First-principles data

compound & case & functional & remark & ground-state partial charge on N from Bader analysis [e] & final-state partial charge on N from Bader analysis, including the charge of the core hole [e] & gain in QTAIM electron population of the adsorbate due to the core hole (exaggerates the charge transfer) \\
\hline
Si$_3$N$_4$(0001) (β phase, NH$_2$: 6.0 nm⁻², NH: 6.0 nm⁻²) & N atom (in F4H2NW; bonded to 2 H and W) of the adsorbed product of the step N-WF5* + NH3 → N-WF4(NH2)* + HF (earlier: WF6 binds at N-H and loses F as HF), coverage = 0.67/nm2 & r²SCAN on r²SCAN+rVV10 geometries & the product may have lower forms & -1.28 & -1.27 & 0.24 \\
dehydrated amorphous SiO$_2$ with strained, exposed Si sites and 1.4 free OH/nm² & N atom (in C9H17N2Zr; bonded to 2 C and Zr; N-C 1.44 to 1.45 Å, N-Zr 2.05 Å) of reacted ZrCp(NMe2)3 (split into C9H17N2Zr (on O) and C2H6N (on Si)), coverage = 0.69/nm2 & r²SCAN on r²SCAN+rVV10 geometries & one small patch, and a learned potential made the glass; the surface is metastable, as it has a lower form; other products may be lower & -1.28 & -1.21 & 0.10 \\